## trigonal TiVCrN₃ (P-3m1)
PET-OMat-S (machine-learned potential) results
formation energy: -1.08 eV per atom

## Ba2F2BrCl (P21/m), 2 + 2 superlattice
DFT (PBEsol) results
formation energy: -3.28 eV per atom